Relaxed structures from a DFT study of these cases:
- an O vacancy with added F near the interface of SiO2 on Si(001) (model 3)
- an O vacancy near the interface of SiO2 on Si(001) (model 3)

They can include metastable forms and reference structures, such as a clean host or a free molecule. Learned potentials proposed many of the starting structures, and made any amorphous part.

A periodic cell (FH6O68Si133, charge -1), relaxed in r2SCAN:
208
Lattice="10.8886 0 0 0 10.8886 0 0.5359 0.1607 30.0152" pbc="T T T"
O 2.805 8.201 0.13
O 8.307 2.719 0.239
Si 4.394 4.129 0.631
Si 1.64 7.116 0.582
Si 3.931 9.322 0.599
Si 1.287 1.298 0.705
Si 9.141 9.123 0.735
Si 7.236 1.575 0.76
Si 9.421 3.795 0.812
Si 7.456 7.394 0.765
Si 2.805 5.425 1.838
Si 5.573 8.22 1.932
Si 2.833 0.041 1.956
Si 8.322 5.531 1.97
Si 0.09 8.222 1.963
Si 5.672 2.787 2.053
Si 8.292 10.86 2.091
Si 10.926 2.633 2.156
Si 4.23 1.39 3.325
Si 1.486 4.092 3.317
Si 4.219 6.77 3.256
Si 1.463 9.575 3.343
Si 6.986 4.17 3.402
Si 9.72 6.799 3.376
Si 6.841 9.57 3.406
Si 9.632 1.278 3.51
Si 2.857 8.158 4.639
Si 2.857 2.741 4.691
Si 0.166 5.437 4.74
Si 5.557 5.474 4.723
Si 8.282 8.172 4.693
Si 5.535 0.045 4.767
Si 8.297 2.743 4.763
Si 0.148 10.855 4.811
Si 1.509 1.375 6.096
Si 6.923 1.392 6.117
Si 4.215 4.093 6.081
Si 9.688 4.076 6.107
Si 1.529 6.814 6.072
Si 6.935 6.822 6.088
Si 4.183 9.517 6.071
Si 9.639 9.498 6.113
Si 8.304 5.439 7.439
Si 0.139 8.143 7.444
Si 5.567 8.182 7.45
Si 0.148 2.713 7.477
Si 5.57 2.745 7.465
Si 2.871 5.454 7.459
Si 2.845 10.882 7.45
Si 8.295 10.896 7.462
Si 4.212 1.364 8.797
Si 9.664 1.352 8.846
Si 1.519 4.074 8.822
Si 6.954 4.087 8.827
Si 4.232 6.81 8.84
Si 9.679 6.778 8.806
Si 1.483 9.516 8.815
Si 6.925 9.541 8.823
Si 8.301 8.141 10.138
Si 2.885 2.716 10.187
Si 8.3 2.722 10.211
Si 5.608 5.443 10.198
Si 11.037 5.415 10.174
Si 2.851 8.175 10.194
Si 5.557 10.92 10.172
Si 11.028 10.864 10.199
Si 1.536 1.338 11.54
Si 1.513 6.758 11.542
Si 9.64 9.476 11.519
Si 4.208 9.57 11.547
Si 6.89 1.382 11.568
Si 4.261 4.068 11.565
Si 9.691 4.076 11.568
Si 6.979 6.801 11.557
Si 5.597 8.204 12.846
Si 8.222 10.819 12.832
Si 11.077 2.693 12.883
Si 2.927 5.438 12.915
Si 10.973 8.067 12.868
Si 5.58 2.75 13.021
Si 8.34 5.439 12.951
Si 2.871 10.907 12.976
Si 9.615 1.288 14.081
Si 4.306 6.865 14.24
Si 1.465 9.404 14.159
Si 1.585 4.038 14.252
Si 6.906 9.502 14.295
Si 4.233 1.37 14.427
Si 6.988 4.142 14.377
Si 9.671 6.776 14.38
Si 10.904 10.723 15.397
Si 8.398 2.645 15.55
Si 11.125 5.366 15.627
Si 2.862 8.161 15.563
Si 5.801 5.752 15.698
Si 8.248 8.16 15.707
Si 5.59 10.841 15.741
Si 3.078 2.954 15.781
O 1.083 0.878 16.079
Si 10.13 3.613 16.808
Si 7.286 1.117 16.95
Si 4.254 4.607 16.898
Si 1.826 6.545 16.918
Si 9.427 9.731 16.929
Si 4.059 9.547 17.007
Si 0.849 1.974 17.25
O 2.359 2.584 17.262
Si 6.869 7.14 17.349
O 3.05 5.59 17.455
O 8.394 10.901 17.456
H 3.107 10.525 17.601
O 6.787 1.989 18.23
O 5.045 3.989 18.178
H 9.72 3.983 18.174
O 1.111 7.188 18.225
O 10.038 8.977 18.248
O 0.354 1.152 18.548
Si 5.303 8.447 18.656
Si 6.348 3.386 18.918
O 7.586 4.44 18.937
O 9.597 6.406 18.916
Si 10.647 7.649 18.97
Si 8.016 6.013 19.14
O 6.036 9.838 19.284
Si 10.978 1.188 20.141
F 3.364 9.089 20.127
O 5.898 3.068 20.415
O 9.392 1.177 20.502
O 11.031 8.076 20.477
O 0.735 2.554 20.666
O 7.794 6.343 20.723
O 4.68 0.756 20.831
Si 5.716 10.396 20.789
O 0.734 10.728 20.769
Si 4.4 7.913 20.879
O 3.307 2.961 20.983
Si 4.748 2.308 21.254
O 7.09 0.129 21.369
O 3.01 7.181 21.413
Si 10.955 9.396 21.407
O 1.594 4.9 21.453
Si 8.649 0.264 21.627
Si 1.838 3.294 21.572
O 5.401 6.688 21.587
O 9.372 9.703 21.638
O 5.201 9.156 21.686
Si 6.843 6.195 22.047
Si 2.379 6.035 22.305
O 6.855 4.64 22.578
O 5.197 2.526 22.8
O 0.775 9.114 22.826
O 8.843 0.945 23.079
O 1.618 2.722 23.069
O 3.532 5.219 23.113
O 7.477 7.019 23.328
O 1.401 6.642 23.453
Si 6.196 3.546 23.569
H 2.052 3.166 23.804
Si 0.599 7.953 23.933
O 9.933 7.58 24.066
O 7.281 2.634 24.358
Si 8.105 1.247 24.471
Si 8.465 7.218 24.59
O 5.354 4.339 24.713
Si 3.944 5.114 24.652
O 7.145 10.877 24.898
O 2.754 4.223 25.324
O 4.064 6.577 25.32
O 1.137 8.474 25.363
O 8.597 5.847 25.485
O 9.292 1.448 25.558
O 7.966 8.434 25.568
H 2.654 10.493 25.639
O 5.432 8.857 25.729
Si 6.878 9.599 25.869
O 0.736 2.725 26.165
Si 4.522 7.686 26.402
Si 2.029 9.38 26.361
Si 10.132 2.273 26.648
Si 2.021 3.594 26.611
Si 8.916 5.23 26.946
O 9.323 3.652 26.963
O 3.197 8.417 26.993
O 3.093 2.638 27.358
O 5.263 4.178 27.434
O 6.938 10.209 27.388
O 5.357 6.869 27.548
O 1.076 9.999 27.525
O 1.613 4.814 27.584
O 10.153 6.061 27.636
O 5.36 1.461 27.733
O 7.575 5.397 27.834
O 10.343 1.241 27.897
Si 4.554 2.834 28.014
Si 5.99 5.479 28.099
Si 6.151 0.237 28.462
Si 0.536 5.563 28.52
Si 11.015 10.8 28.558
O 9.912 9.772 29.177
O 1.331 6.757 29.276
H 7.71 7.309 29.348
O 5.103 10.184 29.273
O 7.201 0.931 29.475
O 4.421 3.113 29.609
O 10.861 4.486 29.582
H 2.35 2.408 29.738
O 5.743 5.383 29.71
O 0.966 0.348 29.869

A periodic cell (FH6O68Si133, charge +1), relaxed in r2SCAN:
208
Lattice="10.8886 0 0 0 10.8886 0 0.5359 0.1607 30.0152" pbc="T T T"
O 8.32 2.699 0.246
O 2.819 8.185 0.157
Si 4.401 4.079 0.637
Si 1.669 7.088 0.604
Si 3.941 9.307 0.62
Si 1.282 1.278 0.703
Si 9.145 9.08 0.738
Si 7.255 1.552 0.773
Si 9.433 3.766 0.838
Si 7.45 7.368 0.762
Si 2.824 5.397 1.845
Si 5.579 8.202 1.94
Si 2.832 0.031 1.955
Si 8.319 5.512 1.964
Si 0.094 8.193 1.963
Si 5.677 2.752 2.06
Si 8.307 10.832 2.089
Si 0.045 2.606 2.174
Si 4.222 1.377 3.326
Si 1.486 4.082 3.315
Si 4.219 6.757 3.256
Si 1.454 9.565 3.332
Si 6.978 4.16 3.393
Si 9.71 6.785 3.371
Si 6.84 9.562 3.401
Si 9.627 1.259 3.514
Si 2.847 8.151 4.623
Si 2.852 2.736 4.685
Si 8.288 2.735 4.75
Si 0.158 5.429 4.729
Si 5.553 5.467 4.716
Si 8.276 8.165 4.683
Si 5.528 0.035 4.758
Si 0.143 10.842 4.808
Si 1.495 1.377 6.081
Si 6.907 1.395 6.1
Si 4.201 4.097 6.067
Si 9.673 4.076 6.089
Si 1.511 6.817 6.053
Si 6.921 6.825 6.072
Si 4.165 9.516 6.052
Si 9.623 9.496 6.101
Si 5.553 2.752 7.443
Si 8.288 5.445 7.416
Si 2.851 5.462 7.435
Si 11.009 8.146 7.424
Si 5.548 8.187 7.426
Si 2.83 10.887 7.428
Si 8.277 10.903 7.438
Si 11.019 2.718 7.454
Si 4.185 1.383 8.77
Si 9.639 1.367 8.816
Si 1.49 4.09 8.792
Si 6.931 4.101 8.798
Si 4.206 6.823 8.811
Si 9.65 6.792 8.78
Si 1.459 9.53 8.783
Si 6.892 9.56 8.791
Si 5.53 0.056 10.139
Si 11.006 5.432 10.139
Si 8.264 8.163 10.097
Si 2.855 2.738 10.154
Si 8.275 2.741 10.177
Si 5.581 5.459 10.162
Si 2.825 8.194 10.157
Si 11.004 10.882 10.16
Si 1.496 1.368 11.498
Si 6.856 1.415 11.53
Si 4.222 4.1 11.528
Si 9.656 4.101 11.531
Si 1.477 6.786 11.493
Si 6.939 6.829 11.515
Si 9.596 9.509 11.465
Si 4.17 9.605 11.503
Si 11.039 2.719 12.842
Si 10.926 8.1 12.794
Si 5.552 8.238 12.796
Si 8.2 10.866 12.786
Si 2.876 5.466 12.873
Si 8.299 5.472 12.9
Si 2.827 10.938 12.929
Si 5.548 2.79 12.981
Si 9.569 1.341 14.054
Si 1.37 9.468 14.087
Si 1.546 4.057 14.208
Si 4.234 6.925 14.183
Si 6.885 9.527 14.223
Si 6.942 4.197 14.334
Si 9.655 6.796 14.305
Si 4.163 1.434 14.372
Si 10.857 10.791 15.373
Si 8.365 2.723 15.514
Si 2.711 8.177 15.481
Si 11.078 5.384 15.564
Si 5.705 5.794 15.63
Si 8.286 8.226 15.613
Si 5.608 10.929 15.649
Si 3.019 2.999 15.763
O 1.042 0.928 16.076
Si 10.082 3.674 16.804
Si 3.794 9.764 16.771
Si 7.273 1.214 16.921
Si 4.174 4.668 16.874
Si 1.719 6.565 16.897
Si 9.4 9.797 16.914
Si 0.796 2.027 17.247
Si 6.875 7.178 17.21
O 2.311 2.633 17.256
O 2.979 5.662 17.437
O 8.335 10.951 17.428
H 3.052 10.752 17.591
Si 5.57 8.994 17.871
O 6.741 2.068 18.208
O 4.96 4.05 18.158
H 9.659 4.096 18.154
O 0.947 7.167 18.192
O 9.953 9.038 18.26
O 11.191 1.19 18.54
Si 6.274 3.467 18.884
O 7.483 4.562 18.883
Si 10.548 7.711 18.992
O 6.081 9.972 19.048
O 9.413 6.539 19.075
Si 7.839 6.126 19.199
Si 10.929 1.222 20.136
O 5.844 3.165 20.391
O 9.34 1.15 20.496
O 11.069 8.139 20.456
O 0.677 2.601 20.649
Si 5.704 10.425 20.575
O 4.722 0.802 20.691
O 7.391 6.416 20.736
O 0.727 10.773 20.757
O 3.262 2.917 21.029
O 4.958 9.119 21.136
Si 4.741 2.34 21.232
O 7.075 10.801 21.297
O 1.624 4.948 21.385
Si 10.974 9.436 21.423
O 3.154 7.195 21.481
Si 8.613 0.224 21.625
Si 1.787 3.325 21.567
O 9.394 9.699 21.682
Si 4.413 7.989 22.126
Si 2.367 6.035 22.317
Si 6.987 6.204 22.31
O 5.575 6.96 22.509
O 6.892 4.627 22.684
O 5.254 2.482 22.758
O 0.844 9.157 22.804
O 8.7 0.959 23.043
O 1.494 2.815 23.064
O 3.505 5.216 23.132
O 8.007 6.94 23.314
O 1.397 6.691 23.421
F 3.901 8.71 23.431
Si 6.191 3.491 23.628
H 1.923 3.22 23.827
Si 0.783 8.072 24.002
O 10.172 7.759 24.437
Si 8.081 1.196 24.513
O 7.232 2.574 24.45
O 5.295 4.274 24.717
Si 3.903 5.079 24.691
Si 8.709 7.214 24.749
O 7.171 10.791 24.922
O 2.695 4.184 25.303
O 1.544 8.653 25.274
O 4.05 6.515 25.395
O 9.322 1.404 25.523
O 8.75 5.798 25.546
O 8.001 8.366 25.648
O 5.485 8.771 25.751
Si 6.911 9.532 25.931
H 2.951 10.631 25.997
O 0.766 2.636 26.169
Si 4.578 7.62 26.464
Si 2.243 9.447 26.493
Si 2.034 3.524 26.625
Si 10.161 2.194 26.652
O 9.375 3.575 26.995
Si 8.995 5.156 27.015
O 3.311 8.38 27.128
O 3.147 2.586 27.317
O 5.319 4.122 27.438
O 6.966 10.162 27.428
O 1.645 4.732 27.613
O 5.447 6.799 27.566
O 1.125 9.93 27.566
O 5.396 1.418 27.735
O 10.21 6.002 27.703
O 10.35 1.145 27.878
O 7.636 5.319 27.863
Si 4.588 2.788 28.015
Si 6.053 5.406 28.128
Si 6.172 0.204 28.49
Si 0.599 5.501 28.57
Si 11.036 10.731 28.576
O 9.928 9.703 29.175
O 1.399 6.707 29.288
H 7.694 7.295 29.345
O 5.112 10.164 29.293
O 7.223 0.904 29.49
O 4.415 3.078 29.603
O 10.921 4.435 29.634
H 2.325 2.379 29.714
O 5.786 5.317 29.731
O 0.951 0.315 29.895

A periodic cell (FH6O68Si133, net moment 1 μB), relaxed in r2SCAN:
208
Lattice="10.8886 0 0 0 10.8886 0 0.5359 0.1607 30.0152" pbc="T T T"
O 2.821 8.188 0.15
O 8.321 2.702 0.243
Si 4.406 4.08 0.639
Si 1.672 7.09 0.6
Si 3.942 9.311 0.615
Si 1.283 1.283 0.702
Si 9.148 9.083 0.738
Si 7.257 1.554 0.772
Si 9.434 3.769 0.837
Si 7.452 7.372 0.761
Si 2.828 5.401 1.842
Si 5.58 8.207 1.937
Si 2.833 0.034 1.952
Si 8.32 5.515 1.963
Si 0.097 8.195 1.96
Si 5.679 2.753 2.06
Si 8.31 10.835 2.087
Si 0.046 2.612 2.173
Si 4.222 1.38 3.325
Si 1.488 4.087 3.314
Si 4.221 6.762 3.254
Si 1.456 9.569 3.331
Si 6.979 4.163 3.393
Si 9.712 6.789 3.37
Si 6.842 9.567 3.4
Si 9.629 1.263 3.514
Si 2.849 8.156 4.623
Si 2.853 2.74 4.685
Si 0.16 5.434 4.728
Si 5.555 5.472 4.715
Si 8.278 8.17 4.681
Si 5.529 0.041 4.756
Si 8.289 2.739 4.75
Si 0.145 10.846 4.807
Si 1.497 1.381 6.081
Si 6.907 1.4 6.1
Si 4.202 4.102 6.067
Si 9.674 4.081 6.089
Si 1.512 6.823 6.054
Si 6.924 6.83 6.072
Si 4.167 9.523 6.05
Si 9.624 9.501 6.101
Si 5.554 2.757 7.445
Si 2.853 5.468 7.436
Si 8.29 5.45 7.416
Si 5.551 8.195 7.422
Si 11.01 8.151 7.426
Si 2.831 10.892 7.428
Si 8.277 10.908 7.44
Si 11.02 2.724 7.453
Si 4.186 1.386 8.772
Si 9.639 1.374 8.816
Si 1.492 4.095 8.793
Si 6.932 4.108 8.799
Si 4.207 6.837 8.806
Si 9.653 6.796 8.784
Si 1.46 9.536 8.786
Si 6.896 9.563 8.794
Si 5.53 0.057 10.141
Si 11.009 5.437 10.144
Si 8.269 8.168 10.104
Si 2.856 2.743 10.154
Si 8.276 2.747 10.178
Si 5.582 5.476 10.155
Si 2.827 8.2 10.16
Si 11.002 10.89 10.161
Si 1.496 1.371 11.501
Si 6.857 1.417 11.529
Si 4.227 4.116 11.511
Si 9.656 4.105 11.536
Si 1.48 6.792 11.499
Si 6.941 6.835 11.521
Si 9.601 9.515 11.473
Si 4.17 9.608 11.51
Si 11.036 2.72 12.847
Si 10.934 8.108 12.807
Si 5.556 8.244 12.805
Si 8.192 10.862 12.792
Si 2.886 5.471 12.87
Si 8.302 5.478 12.908
Si 2.829 10.949 12.934
Si 5.547 2.81 12.956
Si 9.567 1.333 14.059
Si 1.395 9.461 14.105
Si 1.542 4.072 14.203
Si 4.245 6.916 14.188
Si 6.869 9.547 14.242
Si 4.184 1.459 14.346
Si 6.946 4.186 14.33
Si 9.641 6.82 14.317
Si 10.851 10.771 15.376
Si 8.358 2.709 15.523
Si 2.767 8.198 15.499
Si 11.083 5.408 15.559
Si 5.729 5.783 15.63
Si 8.237 8.215 15.641
Si 5.57 10.963 15.63
Si 3.024 3.004 15.741
O 1.031 0.921 16.066
Si 10.091 3.682 16.778
Si 3.952 9.716 16.791
Si 7.244 1.19 16.918
Si 4.185 4.663 16.856
Si 1.747 6.581 16.88
Si 9.374 9.783 16.91
Si 0.801 2.032 17.224
O 2.318 2.626 17.232
Si 6.847 7.158 17.24
O 2.984 5.646 17.425
O 8.325 10.947 17.428
H 3.058 10.632 17.549
O 4.984 4.045 18.135
H 9.688 4.094 18.136
O 6.729 2.038 18.219
O 0.972 7.178 18.18
Si 5.316 8.612 18.249
O 9.951 9.028 18.252
O 11.192 1.214 18.53
Si 6.288 3.452 18.873
O 7.527 4.507 18.895
Si 10.561 7.701 18.974
O 9.451 6.511 19.068
O 6.014 9.858 19.112
Si 7.87 6.088 19.154
Si 10.931 1.243 20.12
O 5.838 3.188 20.386
O 11.075 8.144 20.443
O 9.345 1.187 20.493
O 0.678 2.619 20.645
Si 5.688 10.438 20.587
O 4.705 0.826 20.654
O 7.431 6.383 20.709
O 0.718 10.79 20.746
O 3.26 2.946 21.031
Si 4.736 2.35 21.209
O 4.945 9.232 21.35
O 7.063 10.884 21.279
O 1.62 4.97 21.382
Si 10.957 9.448 21.392
O 3.158 7.22 21.484
Si 8.607 0.247 21.598
Si 1.784 3.347 21.558
O 9.373 9.71 21.631
Si 4.417 7.983 22.171
Si 2.362 6.061 22.309
Si 7.005 6.186 22.268
O 5.589 6.935 22.468
O 5.247 2.479 22.742
O 6.907 4.614 22.678
O 0.807 9.18 22.792
O 8.723 0.94 23.043
O 1.486 2.842 23.059
O 3.494 5.244 23.139
O 8.008 6.927 23.297
O 1.383 6.712 23.41
F 3.873 8.559 23.541
Si 6.191 3.481 23.605
H 1.926 3.243 23.816
Si 0.765 8.092 23.984
O 7.227 2.56 24.433
O 10.16 7.769 24.439
Si 8.084 1.187 24.498
O 5.294 4.261 24.701
Si 3.907 5.073 24.687
Si 8.7 7.208 24.73
O 7.175 10.783 24.919
O 2.697 4.177 25.299
O 1.521 8.676 25.262
O 4.064 6.488 25.428
O 9.316 1.406 25.522
O 8.754 5.794 25.536
O 7.982 8.349 25.64
O 5.475 8.777 25.773
Si 6.909 9.528 25.929
H 2.956 10.629 25.997
O 0.765 2.632 26.172
Si 4.572 7.618 26.475
Si 2.235 9.449 26.483
Si 10.156 2.194 26.648
Si 2.035 3.522 26.62
O 9.375 3.578 26.993
Si 8.996 5.159 27.005
O 3.291 8.371 27.119
O 3.15 2.588 27.317
O 5.32 4.131 27.437
O 6.974 10.165 27.426
O 1.644 4.731 27.608
O 5.442 6.812 27.591
O 1.125 9.939 27.563
O 5.402 1.424 27.732
O 10.211 6.004 27.697
O 10.343 1.148 27.877
O 7.636 5.328 27.854
Si 4.592 2.793 28.012
Si 6.055 5.413 28.13
Si 6.177 0.207 28.486
Si 0.599 5.502 28.565
Si 11.034 10.736 28.573
O 9.93 9.704 29.173
O 1.401 6.706 29.282
H 7.7 7.3 29.343
O 5.113 10.167 29.285
O 7.225 0.907 29.488
O 4.419 3.081 29.6
O 10.92 4.437 29.629
H 2.327 2.381 29.712
O 5.799 5.312 29.734
O 0.948 0.323 29.892

A periodic cell (FH6O68Si133, net moment 1 μB), relaxed in r2SCAN:
208
Lattice="10.8886 0 0 0 10.8886 0 0.5359 0.1607 30.0152" pbc="T T T"
O 8.332 2.68 0.235
O 2.826 8.169 0.157
Si 4.415 4.065 0.638
Si 1.68 7.07 0.608
Si 3.948 9.291 0.623
Si 1.295 1.257 0.704
Si 9.156 9.064 0.739
Si 7.266 1.532 0.762
Si 9.448 3.739 0.84
Si 7.459 7.351 0.756
Si 2.833 5.379 1.844
Si 5.587 8.185 1.936
Si 2.843 0.017 1.959
Si 8.331 5.495 1.955
Si 0.104 8.179 1.963
Si 5.693 2.739 2.054
Si 8.314 10.816 2.086
Si 0.048 2.576 2.179
Si 4.23 1.371 3.321
Si 1.488 4.065 3.311
Si 4.224 6.744 3.254
Si 1.459 9.555 3.333
Si 6.988 4.149 3.39
Si 9.714 6.773 3.367
Si 6.844 9.55 3.397
Si 9.627 1.241 3.521
Si 2.852 8.141 4.621
Si 2.857 2.727 4.683
Si 0.162 5.418 4.723
Si 5.56 5.456 4.712
Si 8.279 8.155 4.679
Si 5.533 0.029 4.751
Si 8.292 2.726 4.751
Si 0.147 10.829 4.811
Si 1.511 6.81 6.049
Si 4.167 9.515 6.044
Si 1.497 1.372 6.079
Si 6.905 1.389 6.097
Si 4.202 4.091 6.064
Si 9.675 4.072 6.086
Si 6.922 6.82 6.07
Si 9.622 9.488 6.101
Si 5.552 2.747 7.441
Si 8.29 5.442 7.412
Si 2.851 5.459 7.431
Si 11.009 8.14 7.423
Si 5.547 8.19 7.417
Si 2.832 10.883 7.423
Si 8.275 10.899 7.436
Si 11.02 2.717 7.45
Si 4.181 1.38 8.768
Si 9.635 1.37 8.809
Si 1.487 4.092 8.791
Si 6.928 4.103 8.792
Si 4.198 6.836 8.799
Si 9.649 6.79 8.781
Si 1.457 9.53 8.779
Si 6.89 9.559 8.789
Si 2.853 2.742 10.148
Si 11.003 5.433 10.145
Si 5.578 5.48 10.139
Si 8.264 8.165 10.097
Si 5.523 10.941 10.138
Si 11 10.888 10.148
Si 8.272 2.744 10.172
Si 2.814 8.194 10.159
Si 1.488 1.373 11.489
Si 6.849 1.42 11.52
Si 4.219 4.131 11.496
Si 9.647 4.105 11.535
Si 1.462 6.793 11.507
Si 6.933 6.834 11.511
Si 9.599 9.516 11.458
Si 4.159 9.602 11.504
Si 11.032 2.723 12.841
Si 10.907 8.111 12.813
Si 5.546 8.237 12.796
Si 8.196 10.865 12.772
Si 5.542 2.833 12.933
Si 2.878 5.474 12.87
Si 8.287 5.48 12.905
Si 2.813 10.947 12.919
Si 9.56 1.338 14.046
Si 1.375 9.465 14.1
Si 1.531 4.078 14.204
Si 4.238 6.918 14.192
Si 6.873 9.546 14.211
Si 4.17 1.485 14.296
Si 6.934 4.195 14.334
Si 9.604 6.825 14.329
Si 10.826 10.774 15.372
Si 5.601 0.132 15.537
Si 8.37 2.727 15.514
Si 2.771 8.224 15.49
Si 11.073 5.429 15.553
Si 3.018 2.999 15.731
Si 5.711 5.781 15.652
Si 8.185 8.215 15.667
O 0.998 0.922 16.072
Si 3.97 9.831 16.672
Si 10.095 3.698 16.78
Si 7.239 1.213 16.887
Si 4.162 4.651 16.868
Si 1.741 6.604 16.871
Si 9.341 9.789 16.906
Si 0.793 2.036 17.23
O 2.318 2.61 17.221
Si 6.787 7.171 17.291
O 2.937 5.617 17.399
H 3.074 10.749 17.425
O 8.281 10.945 17.427
H 9.664 4.099 18.132
O 6.675 2.041 18.176
O 4.934 4.052 18.175
O 0.96 7.203 18.165
Si 5.176 8.665 18.191
O 9.928 9.04 18.246
O 11.195 1.231 18.546
Si 6.244 3.432 18.884
O 7.482 4.492 18.897
O 9.437 6.503 18.995
Si 10.539 7.706 18.952
F 4.049 7.782 18.951
Si 7.868 6.062 19.178
O 5.792 9.735 19.265
Si 10.936 1.249 20.139
O 5.824 3.102 20.393
O 11.028 8.136 20.433
O 9.347 1.203 20.497
O 0.695 2.618 20.672
O 4.64 0.757 20.831
O 7.583 6.292 20.776
Si 5.618 10.364 20.753
O 0.702 10.779 20.752
O 3.27 2.939 21.1
O 7.057 10.891 21.227
Si 4.732 2.314 21.282
O 1.64 4.982 21.414
Si 4.801 7.58 21.431
Si 10.926 9.437 21.388
Si 8.588 0.261 21.587
Si 1.787 3.357 21.597
O 3.217 7.222 21.602
O 9.348 9.721 21.634
O 5.011 9.186 21.688
Si 7.151 6.081 22.333
Si 2.405 6.05 22.362
O 5.687 6.756 22.534
O 7.096 4.507 22.741
O 5.286 2.491 22.797
O 0.761 9.145 22.787
O 8.685 0.965 23.029
O 1.456 2.859 23.096
O 3.499 5.158 23.155
O 8.144 6.885 23.325
O 1.414 6.704 23.454
Si 6.262 3.455 23.664
H 1.933 3.234 23.844
Si 0.805 8.095 24.007
Si 8.108 1.15 24.518
O 7.221 2.502 24.546
O 10.241 7.775 24.594
O 5.381 4.319 24.711
Si 3.954 5.058 24.692
Si 8.771 7.177 24.786
O 7.228 10.723 24.92
O 1.672 8.751 25.182
O 2.784 4.133 25.341
O 4.042 6.509 25.381
O 9.369 1.361 25.509
O 8.804 5.749 25.563
O 7.982 8.285 25.674
O 5.47 8.759 25.722
Si 6.918 9.48 25.923
H 3.025 10.663 26.114
O 0.794 2.619 26.165
Si 4.584 7.599 26.45
Si 2.288 9.455 26.497
Si 10.192 2.16 26.641
Si 2.064 3.497 26.636
O 9.396 3.529 27.008
Si 9.013 5.108 27.031
O 3.32 8.352 27.131
O 3.142 2.542 27.363
O 5.306 4.097 27.435
O 6.957 10.116 27.423
O 5.467 6.775 27.54
O 1.117 9.879 27.54
O 1.658 4.715 27.606
O 5.413 1.394 27.731
O 10.209 5.961 27.744
O 10.381 1.117 27.871
O 7.638 5.268 27.857
Si 4.597 2.756 28.026
Si 6.056 5.379 28.113
Si 6.182 0.175 28.484
Si 0.618 5.468 28.582
Si 11.059 10.7 28.565
O 9.945 9.687 29.177
O 1.413 6.681 29.292
H 7.702 7.281 29.337
O 5.116 10.15 29.294
O 7.24 0.875 29.479
O 4.445 3.046 29.615
O 10.964 4.392 29.649
H 2.336 2.38 29.737
O 5.783 5.305 29.717
O 1 0.285 29.867
